Calculated properties

Task: estimate the r²SCAN result for Zr_Hf at the (011) twin boundary in monoclinic HfO₂ (solute on the Hf sublattice 0.4 Å from the boundary plane, charge state 0, coverage one atom per 1.13 nm²) (remark: not checked against measurements).
Answer: segregation energy from a substitutional site in bulk HfO2 (negative if bound) -0.01 eV